HSE06 hybrid DFT run on monoclinic HfO2, pair made of interstitial H and S substituting for O, on O bonded to 3 Hf at 2.08 Å on average, magnetization 0 μB per cell at charge +1 and 1 μB per cell at charge 0 (remark: one charge is never the lowest (negative U); the host also self-traps holes; such values missed their lab check) finished: emission width at 0 K (hole capture at charge 0) = 0.52 eV
HSE06 hybrid DFT run on diamond cubic Si, pair made of substitutional In and substitutional Ga, net spin moment: 1 μB for charge -1, 0 μB for charge -2 (remark: the pair isn't bound at some charges; such values missed their lab check) finished: emission width at 0 K (hole capture at charge -2) = 0.15 eV
HSE06 hybrid DFT run on 2H-AlN, native Al interstitial, overall spin moment 1 μB when the defect charge is 0, 0 μB when it is -1, metastable arrangement when it is -1 (remark: such values missed their lab check) finished: emission width at 0 K (hole capture at charge -1) = 0.53 eV
r2SCAN meta-GGA run on 4H-SiC, pair made of S substituting for C and Ge substituting for Si, on the hexagonal C and hexagonal Si sites, net moment 1 μB at charge +1 and 0 μB at charge 0 (remark: the pair isn't bound at some charges; such values missed their lab check) finished: emission width at 0 K (hole capture at charge 0) = 0.46 eV
r2SCAN meta-GGA run on wurtzite GaN (space group P6_3mc), pair made of interstitial H and Sn substituting for Ga, overall spin moment 1 μB when the defect charge is +1, 0 μB when it is 0, metastable arrangement when it is 0 (remark: one charge is never the lowest (negative U); such values missed their lab check) finished: emission width at 0 K (hole capture at charge 0) = 0.42 eV
HISS run on hafnium zirconium oxide HfZrO4 (space group Pc), C substituting for O, O site, CN = 2 Hf + 2 Zr, ⟨d⟩ = 2.19 Å, M = 0 μB (q = +2) and 1 μB (q = +1), metastable geometry for q = +2 (remark: one charge is never the lowest (negative U); the host also self-traps holes; such values missed their lab check) finished: emission width at 0 K (hole capture at charge +1) = 0.57 eV
DD-r2SCAN run on alpha-Al2O3 (space group R-3c), Pb substituting for Al, net spin moment: 0 μB for charge +1, 1 μB for charge 0 (remark: such values missed their lab check) finished: emission width at 0 K (electron capture at charge +1) = 0.72 eV, emission width at 0 K (hole capture at charge 0) = 0.66 eV
HISS run on hexagonal La2O3 (space group P-3m1), Sn substituting for La, net spin moment: 1 μB for charge -2, 0 μB for charge -3 (remark: one charge is never the lowest (negative U); the same atoms are lower as another defect; the host also self-traps holes; such values missed their lab check) finished: emission width at 0 K (hole capture at charge -3) = 0.41 eV